Simulation summary

rev-vdW-DF2 run on PdTe2 (P-3m1), -2% uniaxial deformation along [11-20] (remark: without LO-TO splitting) finished: top optical phonon = 181 cm⁻¹